Task: estimate the DFT-r2SCAN result for the (010) surface of Ca$_{5}$MnP$_{4}$ (space group Cm) (film 6.1 angstroms in thickness) (remark: not the ground state).
Answer: largest local magnetic moment (spin contribution) 4.044 μB

Task: estimate the optB88-vdW result for CrAlF6 (space group P-31c).
Answer: largest local magnetic moment (spin contribution) 2.725 μB

Q: What does DFT (LDA) give for In$_{2}$MnZr$_{2}$S$_{6}$ (space group C2/m) (remark: not the ground state)?
A: The largest local magnetic moment (spin contribution) is 4.224 μB.

Q: What does DFT-r2SCAN give for the (001) surface of BaAu$_{2}$VSe$_{4}$ (space group I222) (film 8.3 angstroms in thickness)?
A: The largest local magnetic moment (spin contribution) is 1.209 μB.

Task: estimate the DFT-r2SCAN result for a (010) surface slab of SrNiF$_{4}$ (~7 Å thick, indexed on the ordered crystal's axes, outermost F replaced by Br).
Answer: largest local magnetic moment (spin contribution) 1.707 μB

Task: estimate the DFT-PBEsol result for the (010) surface of AgCoF$_{4}$ (space group Cmmm) (film 7.2 angstroms in thickness) (remark: not the ground state).
Answer: largest local magnetic moment (spin contribution) 2.913 μB

Task: estimate the LDA+U result for monoclinic gadolinia.
Answer: largest local magnetic moment (spin contribution) 6.861 μB

Q: What does DFT-HSE06 give for the (110) surface of gadolinium pyrogermanate (space group C2/m) (film 11.1 angstroms in thickness)?
A: The largest local magnetic moment (spin contribution) is 6.844 μB.

Q: What does DFT-PBEsol give for Ag2FeSnSe4 (space group Pmn21)?
A: The largest local magnetic moment (spin contribution) is 3.029 μB.

Q: What does DFT-r2SCAN give for the (10$\bar{1}$1) surface of Mn$_{3}$Ga$_{4}$ (space group R$\bar{3}$m) (film 3.5 angstroms in thickness)?
A: The largest local magnetic moment (spin contribution) is 4.082 μB.

Task: estimate the r2SCAN+rVV10 result for Li2CrF6 (space group P42/mnm).
Answer: largest local magnetic moment (spin contribution) 1.724 μB

Task: estimate the DFT-r2SCAN result for a free-standing 2D crystal of LiCrBr$_{4}$.
Answer: largest local magnetic moment (spin contribution) 2.960 μB